DFT results

zinc blende Al₀.₇₅Sc₀.₂₅N doped with Hf on 18.8% of cation sites, charge-compensated by cation vacancies on 6.25% of cation sites, no applied stress, one SQS realization with cell contents Al₂₄Sc₁₂Hf₉N₄₈ / r²SCAN (remark: not checked against measurements) / lattice constant a: 4.610 Å